| Formula | Symmetry | System | Theory | Result |
|---|---|---|---|---|
| C4H5N3O5 | P-1 | - | r²SCAN+D3(BJ) | longest distance from H to its first shell of neighbours 1.075 Å |
| C₇H₇N₅O₂S | #2 | under an applied pressure of 1.5 GPa | r²SCAN+D3(BJ) | longest distance from H to its first shell of neighbours 1.082 Å; change in volume -8.339 % |
| C₆H₁₄N₂Te₁₀ | #2 | - | rVV10 | longest distance from H to its first shell of neighbours 1.747 Å |
| C₄H₇BrINTe₂ | #9 | -1% [001] uniaxial strain | HSE | longest distance from H to its first shell of neighbours 1.095 Å; mean transverse strain 0.128 % |
| C₆H₁₈SSi₂ | #15 | under an applied pressure of 4 GPa | HSE06+D3 | longest distance from H to its first shell of neighbours 1.089 Å; change in volume -20.28 % |
| C₂₂H₈S₆ | #2 | under an applied pressure of 1 GPa | r²SCAN+D3(BJ) | longest distance from H to its first shell of neighbours 1.082 Å; change in volume -6.069 % |
| C20H17ClN2O4 | P1 | at 2 GPa | HSE06+D3 | longest distance from H to its first shell of neighbours 1.089 Å; change in volume -10.08 % |
| C₁₈H₁₄O₂S₂ | #2 | under an applied pressure of 4 GPa | r²SCAN+D3(BJ) | longest distance from H to its first shell of neighbours 1.105 Å; change in volume -15.98 % |
| C₂₀H₁₆Br₄FeS₈Se₈ | #2 | - | rVV10 | longest distance from H to its first shell of neighbours 1.100 Å |
| C₂₀H₁₀N₂ | #2 | under an applied pressure of 4.5 GPa | r²SCAN+D3(BJ) | longest distance from H to its first shell of neighbours 1.083 Å; change in volume -16.27 % |
| CsH5P2O8 | P-1 | +1.5% biaxial strain in the (100) plane | r²SCAN | longest distance from H to its first shell of neighbours 1.054 Å |
| C₆H₁₂AgN₂O₈ | #2 | - | r²SCAN+D3(BJ) | longest distance from H to its first shell of neighbours 1.093 Å |
| C6H10O6 | C2 | at 2 GPa | HSE06+D3 | longest distance from H to its first shell of neighbours 1.098 Å; change in volume -8.634 % |
| C₉H₅N | #2 | under an applied pressure of 1 GPa | r²SCAN+D3(BJ) | longest distance from H to its first shell of neighbours 1.084 Å; change in volume -7.662 % |
| C₉H₈INO₂S | #2 | under an applied pressure of 1.5 GPa | r²SCAN+D3(BJ) | longest distance from H to its first shell of neighbours 1.092 Å; change in volume -9.391 % |
| C14H14N4O6 | P-1 | at 4.5 GPa | r²SCAN+D3(BJ) | longest distance from H to its first shell of neighbours 1.094 Å; change in volume -13.51 % |
| C₁₂H₁₂O₄ | #12 | under an applied pressure of 4.5 GPa | r²SCAN+D3(BJ) | longest distance from H to its first shell of neighbours 1.085 Å; change in volume -15.25 % |
| C₄H₉NO₄Se | #7 | under biaxial strain of +1.6% in the (001) plane | r²SCAN+D3(BJ) | longest distance from H to its first shell of neighbours 1.092 Å; strain normal to the (001) plane -1.614 % |
| C14H4S12 | P-1 | +1.2% biaxial strain in the (010) plane | r²SCAN+D3(BJ) | longest distance from H to its first shell of neighbours 1.084 Å; strain normal to the (010) plane -0.661 % |
| C₆H₁₀Br₂HgN₂S₄ | #2 | under an applied pressure of 6 GPa | HSE06+D3 | longest distance from H to its first shell of neighbours 1.092 Å; change in volume -22.89 % |
| C₁₀H₆O₆ | #15 | under an applied pressure of 3 GPa | HSE06+D3 | longest distance from H to its first shell of neighbours 1.075 Å; change in volume -13.32 % |
| C₁₆H₁₁N₃ | #2 | under an applied pressure of 3 GPa | HSE06+D3 | longest distance from H to its first shell of neighbours 1.082 Å; change in volume -14.73 % |
| LiH₄PCO₃ | #14 | -1.2% [010] uniaxial strain | r²SCAN+D3(BJ) | longest distance from H to its first shell of neighbours 1.090 Å; mean transverse strain 0.379 % |
| C₈H₆I₄ | #2 | under an applied pressure of 1.5 GPa | r²SCAN+D3(BJ) | longest distance from H to its first shell of neighbours 1.084 Å; change in volume -9.520 % |